First-principles data

[r2SCAN+rVV10] Au5Sn (space group R32), +1.5% biaxial strain in the (0001) plane: calculated energy gap = 0.00 eV; vs experiment: unstrained Au5Sn (R32): band gap = 0 eV (a metal, no gap)
[DFT-HSE06] B₃Nb₅Ti (space group R3): calculated energy gap = 0.00 eV
[DFT (LDA)] ordered Sn₀.₅Ge₀.₅GaP₂ (space group Fmm2): calculated energy gap = 0.00 eV
[DFT-PBEsol] Cu3AuSn6 (space group R-3m), -3% uniaxial strain along [0001]: calculated energy gap = 0.00 eV
[evGW@r2SCAN] Al₅As₄InP₂ (space group Cm): calculated energy gap = 1.95 eV
[SOGGA] Ag₂BeGeS₄ (space group I-4): calculated energy gap = 1.42 eV
[HISS] MnRh (space group Pm-3m): calculated energy gap = 0.00 eV
[DFT-HSE06] FeMn₅Pd₆ (space group C2/m) (remark: not the ground state): calculated energy gap = 0.00 eV
[PBEsol+DMFT] Nb₃Te₂ (space group I4/mmm), uniaxial strain ε = -1.5% along [110]: calculated energy gap = 0.00 eV
[HSE06+D3] ordered Al₀.₂₅In₀.₇₅Se (space group P1): calculated energy gap = 1.59 eV
[DFT-HSE06] hafnium indium carbide MAX phase (space group P6₃/mmc): calculated energy gap = 0.00 eV; vs experiment: band gap = 0 eV (211 MAX phase, a metal, no gap)
[DFT-PBEsol] Al₄Ba (space group I4/mmm), under biaxial strain of +0.75% in the (001) plane: calculated energy gap = 0.00 eV